Calculated properties

Within r²SCAN+rVV10, SrSc<sub>2</sub>Po<sub>4</sub> (P2/c, No. 13) is found to have a net magnetization of 0.00 Bohr magnetons per atom.
Within hybrid DFT (HSE06), AuGeAs (Cc) is found to have a calculated direct band gap of 0.54 eV.
Within r²SCAN+rVV10, Pb<sub>2</sub>InSe<sub>2</sub>Cl (P3m1, No. 156) is found to have a net magnetization of 0.00 Bohr magnetons per atom.
Within r²SCAN+rVV10, Ba2InO3Br (P4/nmm) is found to have a calculated direct band gap of 3.03 eV.
NaCoBeH<sub>6</sub> (P3m1, No. 156) was studied in DFT (r2SCAN), where its cell volume per atom equals 9.9 Å³ per atom.
Within r²SCAN+rVV10, InAlSi<sub>2</sub>Te<sub>6</sub> (R3, No. 146) is found to have an electron effective mass for density of states calculations of 1.70 m0, a smallest principal value of the conduction-band effective mass tensor of 0.30 m0, an effective electron mass m<sub>n</sub>* in the direction of largest mass of 3.92 m0, an interband spacing to the next-higher band at the electron band edge of 0.72 eV, a m*<sub>DOS</sub>,h of 2.85 m0 and a m<sub>h</sub>* along the lightest direction of 0.39 m0.
Li3GaAl2O6 (P43212) was studied in DFT (r2SCAN), where its ρ equals 3.13 g/cm3, its decomposition energy ΔE<sub>d</sub> (compound minus competing phases) equals 16 meV per atom and its cohesive energy equals 5.35 eV atom⁻¹.
Within r²SCAN+rVV10, Li<sub>2</sub>ZrP<sub>2</sub> (P-3m1, No. 164) is found to have a ρ of 3.28 g/cm3, a cohesive energy of 4.35 eV atom⁻¹ and a N(E<sub>F</sub>) of 0.037 per eV per atom.